## Cd₂HgCaSe₄ (No. 121), (102)-oriented surface
r2SCAN+rVV10 results
ionization potential (IP): 5.84 eV

## LiNd₆O₁₃B₃F₂ (No. 15), (001)-oriented surface
r2SCAN results
remark: 4f levels left out
ionization potential (IP): 6.00 eV

## Pb₂Ag₃Cl₇ (No. 36), (100)-oriented surface
r2SCAN+rVV10 results
ionization potential (IP): 6.54 eV

## ordered CdSe₀.₅S₀.₅ (No. 122), (110)-oriented surface
r2SCAN+rVV10 results
ionization potential (IP): 6.13 eV